First-principles data

At the r2SCAN level, a Ga atom (bonded to 4 O; 3.28 Å from the defect) at an O vacancy (charge +2; the missing O was bonded to 2 In and 1 Ga; nearest metals In at 2.1 Å, In at 2.3 Å, Ga at 2.7 Å, Ga at 3.3 Å and Ga at 3.9 Å) in InGaZnO4 in a low-density amorphous state at 4.75 g/cm³ (remark: such values missed their lab check; a learned potential made the glass) shows a nuclear quadrupole coupling constant C_Q of ⁷¹Ga of 10.6 MHz and an electric field gradient asymmetry parameter of 0.56.